Calculated properties

Task: estimate the r2SCAN+rVV10 result for YTiGe (space group I4/mmm).
Answer: net magnetic moment μ 0.61 Bohr magnetons per atom

Q: What does r²SCAN give for FeSc24Se23S24 (space group P1)?
A: The net magnetic moment μ is 0.03 Bohr magnetons per atom.

Q: What does r²SCAN give for Y36W5SbO72 (space group P-1) (remark: the magnetic order is undecided)?
A: The net magnetic moment μ is 0.01 Bohr magnetons per atom.

Q: What does r2SCAN+rVV10 give for La4Sb2Te (space group I-42d)?
A: The net magnetic moment μ is 0.00 Bohr magnetons per atom.

Task: estimate the r2SCAN+rVV10 result for Ag2InGaO4 (space group P-3m1).
Answer: net magnetic moment μ 0.00 Bohr magnetons per atom

Task: estimate the r²SCAN result for Ca3Co2O7 (space group Cmc2_1).
Answer: net magnetic moment μ 0.00 Bohr magnetons per atom

Q: What does r²SCAN give for Ba5P2O2 (space group Ima2)?
A: The net magnetic moment μ is 0.00 Bohr magnetons per atom.

Task: estimate the r²SCAN result for Bi3CuGe6O18 (space group P1).
Answer: net magnetic moment μ 0.07 Bohr magnetons per atom